Simulation summary

HSE06 run on WV3 (Fm-3m, #225), (110) facet, 4.3 Å slab (remark: doubtful: it includes the strain energy of another functional's geometry) finished: E_surf = 3.01 J/m²